Calculated properties

With DFT-r2SCAN, we obtain for Ca5N2SeS [Cm] a volume of 21.4 Å³/atom.
With DFT-r2SCAN, we obtain for Ag3InAl2Se6 [I212121] a volume of 25.7 Å³/atom.